Computed values

Formula	Symmetry	Method	Remark	Result
YSc2InN4	I-4m2	DFT (r2SCAN)	-	hole effective mass m_h* harmonically averaged over directions 0.422 m₀
monoclinic Ba2AlGa3Se8	Pm, no. 6	DFT (PBEsol)	-	hole effective mass m_h* harmonically averaged over directions 0.793 m₀; arithmetic mean of the Voigt and Reuss shear moduli 16.62 GPa; aggregate Young's modulus Y (VRH) 42.08 GPa; frequency of the highest optical mode at Γ in the computed cell 380.4 1/cm; enthalpy of mixing ΔH_mix from the Cccm end members BaGa2Se4 and BaAl2Se4 0.542 meV/atom; polycrystalline Poisson's ratio ν (Hill average) 0.266
In2Al5As6P	R3m	DFT-LDA	-	hole effective mass m_h* harmonically averaged over directions 0.241 m₀
monoclinic In3Y2SbTe6	Cm, no. 8	mTASK	-	hole effective mass m_h* harmonically averaged over directions 0.283 m₀
trigonal Cd2Be2STe3	P3m1, no. 156	DFT (PBEsol)	-	hole effective mass m_h* harmonically averaged over directions 0.257 m₀
triclinic Bi2SnSe5	P1, no. 1	TM	doubtful	hole effective mass m_h* harmonically averaged over directions 0.652 m₀
rhombohedral BeZn4S4Se	R3m, no. 160	DFT (PBEsol)	-	hole effective mass m_h* harmonically averaged over directions 0.405 m₀; arithmetic mean of the Voigt and Reuss shear moduli 35.13 GPa; aggregate Young's modulus Y (VRH) 91.61 GPa; single-crystal elastic constant C11 124.0 GPa; single-crystal elastic constant C12 56.52 GPa
orthorhombic Mg3CdTe2S2	Cmm2, no. 35	DFT (PBEsol)	-	hole effective mass m_h* harmonically averaged over directions 0.478 m₀; arithmetic mean of the Voigt and Reuss shear moduli 14.29 GPa; aggregate Young's modulus Y (VRH) 38.83 GPa; frequency of the highest optical mode at Γ in the computed cell 312.3 1/cm; enthalpy of mixing ΔH_mix from the P-43m end members Mg3CdTe4 and Mg3CdS4 42.32 meV/atom; polycrystalline Poisson's ratio ν (Hill average) 0.359
ZnGePSb	Cc	mTASK	-	hole effective mass m_h* harmonically averaged over directions 0.154 m₀
Sr3Ta2O8	R-3m	DFT (r2SCAN)	doubtful	hole effective mass m_h* harmonically averaged over directions 2.247 m₀
NaGaIn2I6	R-3	mBEEF	-	hole effective mass m_h* harmonically averaged over directions 2.266 m₀
monoclinic Ag2ZnSiS2Se2	C2, no. 5	DFT (PBEsol)	-	hole effective mass m_h* harmonically averaged over directions 0.983 m₀; arithmetic mean of the Voigt and Reuss shear moduli 20.05 GPa; aggregate Young's modulus Y (VRH) 54.58 GPa; polycrystalline Poisson's ratio ν (Hill average) 0.361; longitudinal acoustic velocity (polycrystalline average) 4.257 km s⁻¹
orthorhombic In4S4TeSe	Imm2, no. 44	r²SCAN+D3(BJ)	doubtful	hole effective mass m_h* harmonically averaged over directions 3.141 m₀
monoclinic Sc2HfZrN2O4	C2, no. 5	DFT (PBEsol)	-	hole effective mass m_h* harmonically averaged over directions 0.972 m₀; arithmetic mean of the Voigt and Reuss shear moduli 87.89 GPa; aggregate Young's modulus Y (VRH) 229.0 GPa; polycrystalline Poisson's ratio ν (Hill average) 0.302; longitudinal acoustic velocity (polycrystalline average) 7.104 km s⁻¹
trigonal Ba3Hf2TiO9	P-3m1, no. 164	r²SCAN+rVV10	-	hole effective mass m_h* harmonically averaged over directions 1.250 m₀
rhombohedral GeBi2STe3	R3m, no. 160	r²SCAN+rVV10	-	hole effective mass m_h* harmonically averaged over directions 0.169 m₀